NdAgPb in P63mc by DFT-PBE (remark: 4f moments left out) => net spin moment 0.00 μB per atom